crystal	symmetry	case	theory	remark	result
ordered Sc0.6Ga0.2Al0.2N	I4mm	(001) biaxial strain, ε = +0.75%	PBEsol	doubtful: the gap is so narrow that the bands may be inverted	directionally averaged hole effective mass (harmonic mean) 0.309 m_e
Al7N2P3As2	Cm	at 6 gigapascals	LDA	-	computed VBM–CBM gap 0.72 eV